Computed values

| Formula | Space group | System | Functional | Remark | Result |
|---|---|---|---|---|---|
| Cr3FeW2 | Amm2 | - | optB88-vdW | doubtful: it includes the strain energy of another functional's geometry | ΔE_f 0.13 eV per atom |
| NbO10TaV2 | Amm2 | - | LDA+U | - | hole eff. mass (directional harmonic avg.) 1.666 m_0 |
| Au2CuSi | P4/mmm | - | vdW-DF3-opt1 | - | calculated electronic band gap 0.00 eV |
| CsHSe | I4mm | - | rev-vdW-DF2 | - | mean atomic volume 35.8 Å^3/atom |
| CGe2Si5 | I-42m | - | r²SCAN | - | ΔE_f 0.11 eV per atom |
| Au2EuP2Sr | Imm2 | cell parameters taken from SrCaAu2P2 | SOGGA | - | D(E) averaged from about 0.4 eV below to about 0.4 eV above E_F 1.326 states/eV per atom; spin polarisation in the vicinity of the Fermi level 87.59 %; largest atomic spin magnetic moment 6.542 μ_B |
| NiCN2 (nickel carbodiimide) | P-6m2 | - | r²SCAN | - | total magnetic moment per atom 0.00 μ_B/atom |
| Ag2PdPt5 | Immm | uniaxial strain ε = +1.6% along [001] | DFT-LDA | - | D(E) averaged from about 0.2 eV below to about 0.2 eV above E_F 0.981 states/eV per atom |
| pyrochlore lutetium titanate | - | (001) biaxial strain, ε = +0.5% | GGA-PBEsol | - | softest optical mode frequency at q = 0 (negative if unstable) -42.75 cm⁻¹; one-third of the trace of the high-frequency dielectric tensor 6.094; long-wavelength index of refraction (isotropic average) 2.469; birefringence Δn (n_e − n_o) -0.007 |
| Al3GaPSb3 | Amm2 | - | GGA-PBEsol | - | G_Hill 31.08 GPa; VRH Young's modulus 78.96 GPa; highest Γ-point phonon frequency of the simulation cell 374.8 cm⁻¹; Poisson's ratio (Hill) 0.271; empirically predicted hardness H_V 4.692 GPa; longitudinal acoustic velocity (polycrystalline average) 4.824 km s⁻¹ |
| FrH3Rb2 | P-3m1 | - | MGGAC | - | calculated electronic band gap 3.24 eV |
| Pd2PtTa | P4/mmm | cell parameters taken from VPd2Pt | r²SCAN | without LO-TO splitting | highest Γ-point phonon frequency 225 cm⁻¹ |